r²SCAN-L gives Mg3Pt2Au (space group P4/mmm) an energy of formation of -0.76 eV/atom.

r²SCAN predicts that hexagonal Sr2PtAl2Ga (space group P-6m2, no. 187) has an energy of formation of -0.66 eV/atom.

r²SCAN predicts that Ag7Cu (space group Fmmm) has an energy of formation of 0.05 eV/atom.

LDA predicts that Ga2Al (space group C2/m) (remark: doubtful: it includes the strain energy of another functional's geometry) has an energy of formation of 0.01 eV/atom.

GGA-PBEsol gives monoclinic AlTaSe4 (space group P2/c, no. 13) an energy of formation of -0.64 eV/atom.

MACE-MPA-0 (machine-learned potential) gives orthorhombic Sr2IrRuFe2Ge4 (space group C222, no. 21) an energy of formation of -0.41 eV/atom.

HSE predicts that tetragonal ZrHfGe2Sb2 (space group P4mm, no. 99) has an energy of formation of -0.62 eV/atom.

GGA-PBEsol gives orthorhombic MgGeAsP (space group I2_12_12_1, no. 24) an energy of formation of -0.26 eV/atom.

GGA-PBEsol predicts that cubic Y3HfO (space group Pm-3m, no. 221) has an energy of formation of -1.10 eV/atom.

WC gives orthorhombic K2NaLiSSe (space group Pmm2, no. 25) an energy of formation of -1.14 eV/atom.

MS-B86bl predicts that RhIrNi2Al4 (space group Pmm2) has an energy of formation of -0.87 eV/atom.

HSE predicts that Zr5NbN6 (space group P-6m2) (remark: doubtful: it includes the strain energy of another functional's geometry) has an energy of formation of -1.70 eV/atom.

HSE gives trigonal KNaAsH (space group P3m1, no. 156) an energy of formation of -0.38 eV/atom.

HSE gives orthorhombic Hf2MgN (space group Cmcm, no. 63) an energy of formation of -0.85 eV/atom.

GGA-PBEsol predicts that K2AgI2Br (space group Immm) has an energy of formation of -1.21 eV/atom.

r²SCAN+rVV10 predicts that CaPb4S5 (space group Immm) has an energy of formation of -1.09 eV/atom.

HSE gives monoclinic PbCd3Se2Te2 (space group Cm, no. 8) an energy of formation of -0.57 eV/atom.

GAM predicts that orthorhombic Zn2TaN3 (space group Cmc2_1, no. 36) (remark: doubtful: it includes the strain energy of another functional's geometry) has an energy of formation of -0.12 eV/atom.

rMS-RPBEl gives PbSi4C2Ge3 (space group Imm2) an energy of formation of 0.30 eV/atom.

GGA-PBEsol predicts that tetragonal DyRh2PtB (space group P4/mmm, no. 123) has an energy of formation of -0.80 eV/atom.

WC predicts that hexagonal HfAuAl (space group P-6m2, no. 187) has an energy of formation of -0.59 eV/atom.

BLYP gives monoclinic Rh3Pt6Zn2Cd (space group C2/m, no. 12) an energy of formation of -0.23 eV/atom.

r²SCAN+D3(BJ) gives trigonal BiSF (space group P3m1, no. 156) an energy of formation of -1.39 eV/atom.

LAK predicts that rhombohedral RbYSTe (space group R3m, no. 160) has an energy of formation of -1.84 eV/atom.